Calculated properties

rev-vdW-DF2 with HSE06 band edges gives a Se substitutional on Te in α-germanium telluride [R3m, #160] (each chemical potential set to the energy per atom of the pure element) (remark: not checked against measurements) an energy of defect formation with the Fermi level at the gap centre of -0.27 eV and a q minimizing the formation energy E_f(q) at E_F = E_g/2 above the VBM of 0.00 e.
r2SCAN with HSE06 band edges gives an Ar interstitial in ordered In0.125Al0.875N [Cm, #8] (chemically ordered alloy, elemental reservoirs (Δμ_i = 0 for all species)) (remark: a lower state may be missing; not checked against measurements) an energy of defect formation with the Fermi level at the gap centre of 9.53 eV and a q minimizing the formation energy E_f(q) at E_F = E_g/2 above the VBM of 0.00 e.
rev-vdW-DF2 with HSE06 band edges predicts that Pb on Ga's site in ZnInGaO4 [R3m] (with the pure elements as reservoirs) (remark: not checked against measurements) has an energy of defect formation with the Fermi level at the gap centre of 3.25 eV and a q minimizing the formation energy E_f(q) at E_F = E_g/2 above the VBM of 1 e.
HSE06 predicts that a Mn interstitial in α-silicon nitride (each chemical potential set to the energy per atom of the pure element) (remark: a lower state may be missing; a hybrid suits this metal reservoir poorly; not checked against measurements) has an energy of defect formation with the Fermi level at the gap centre of 2.15 eV, a q minimizing the formation energy E_f(q) at E_F = E_g/2 above the VBM of 2 e, a formation energy (charge +2, Fermi level at VBM) of -3.98 eV, a formation energy (charge +1, Fermi level at VBM) of -0.59 eV, a formation energy (charge 0, Fermi level at VBM) of 4.15 eV and a formation energy (charge -1, Fermi level at VBM) of 9.29 eV.
HSE06 predicts that a P substitutional on B in Al7BN8 [Cm, #8] (chemically ordered alloy, elemental reservoirs (Δμ_i = 0 for all species)) (remark: not checked against measurements) has an energy of defect formation with the Fermi level at the gap centre of 0.73 eV, a q minimizing the formation energy E_f(q) at E_F = E_g/2 above the VBM of 2 e, a formation energy (charge +2, Fermi level at VBM) of -4.33 eV, a formation energy (charge 0, Fermi level at VBM) of 2.34 eV and a formation energy (charge -2, Fermi level at VBM) of 10.36 eV.
HSE06 predicts that a S substitutional on O in sinoite (disilicon dinitride oxide) (each chemical potential set to the energy per atom of the pure element) (remark: not checked against measurements) has an energy of defect formation with the Fermi level at the gap centre of 4.11 eV, a q minimizing the formation energy E_f(q) at E_F = E_g/2 above the VBM of 0.00 e, a formation energy (charge +1, Fermi level at VBM) of 3.85 eV, a formation energy (charge 0, Fermi level at VBM) of 4.11 eV and a formation energy (charge -2, Fermi level at VBM) of 15.98 eV.
rev-vdW-DF2 with HSE06 band edges predicts that interstitial Mg in α-Ga2O3 [R-3c] (with the pure elements as reservoirs) (remark: a lower state may be missing; not checked against measurements) has an energy of defect formation with the Fermi level at the gap centre of -2.05 eV and a q minimizing the formation energy E_f(q) at E_F = E_g/2 above the VBM of 2 e.
rev-vdW-DF2 with HSE06 band edges gives an Al substitutional on Cu in cuprite cuprous oxide (each chemical potential set to the energy per atom of the pure element) (remark: not checked against measurements) an energy of defect formation with the Fermi level at the gap centre of -0.98 eV and a q minimizing the formation energy E_f(q) at E_F = E_g/2 above the VBM of 1 e.
rev-vdW-DF2 with HSE06 band edges predicts that interstitial F in α-TeO2 [P41212] (with the pure elements as reservoirs) (remark: a lower state may be missing; not checked against measurements) has an energy of defect formation with the Fermi level at the gap centre of -1.34 eV and a q minimizing the formation energy E_f(q) at E_F = E_g/2 above the VBM of -1 e.
HSE06 predicts that a Ge substitutional on Ga in ordered Ga0.125Al0.875N [Cm, #8] (chemically ordered alloy, elemental reservoirs (Δμ_i = 0 for all species)) (remark: not checked against measurements) has an energy of defect formation with the Fermi level at the gap centre of 0.87 eV, a q minimizing the formation energy E_f(q) at E_F = E_g/2 above the VBM of 1 e and a formation energy (charge +1, Fermi level at VBM) of -1.74 eV.
rev-vdW-DF2 with HSE06 band edges gives interstitial Ru in B-Ta2O5 [C2/c] (with the pure elements as reservoirs) (remark: a lower state may be missing; not checked against measurements) an energy of defect formation with the Fermi level at the gap centre of 0.48 eV and a q minimizing the formation energy E_f(q) at E_F = E_g/2 above the VBM of 2 e.
HSE06 gives a Cl substitutional on Se in orthorhombic germanium selenide (each chemical potential set to the energy per atom of the pure element) (remark: not checked against measurements) an energy of defect formation with the Fermi level at the gap centre of 0.05 eV, a q minimizing the formation energy E_f(q) at E_F = E_g/2 above the VBM of 1 e, a formation energy (charge +1, Fermi level at VBM) of -0.63 eV and a formation energy (charge -1, Fermi level at VBM) of 1.86 eV.
rev-vdW-DF2 with HSE06 band edges gives a H interstitial in trigonal lithium niobate (each chemical potential set to the energy per atom of the pure element) (remark: a lower state may be missing; not checked against measurements) an energy of defect formation with the Fermi level at the gap centre of -0.72 eV and a q minimizing the formation energy E_f(q) at E_F = E_g/2 above the VBM of 1 e.
r2SCAN with HSE06 band edges predicts that a Ru substitutional on Ga in wurtzite gallium nitride [P63mc, #186] (each chemical potential set to the energy per atom of the pure element) (remark: not checked against measurements) has an energy of defect formation with the Fermi level at the gap centre of 3.82 eV and a q minimizing the formation energy E_f(q) at E_F = E_g/2 above the VBM of 1 e.
HSE06 gives a P interstitial in 3R-molybdenum disulfide [R3m, #160] (each chemical potential set to the energy per atom of the pure element) (remark: a lower state may be missing; not checked against measurements) an energy of defect formation with the Fermi level at the gap centre of 2.79 eV, a q minimizing the formation energy E_f(q) at E_F = E_g/2 above the VBM of -1 e, a formation energy (charge 0, Fermi level at VBM) of 3.37 eV and a formation energy (charge -1, Fermi level at VBM) of 3.46 eV.
rev-vdW-DF2 with HSE06 band edges predicts that a B substitutional on O in rutile germanium dioxide (each chemical potential set to the energy per atom of the pure element) (remark: an unsure finite-size correction; not checked against measurements) has an energy of defect formation with the Fermi level at the gap centre of 3.13 eV and a q minimizing the formation energy E_f(q) at E_F = E_g/2 above the VBM of 4 e.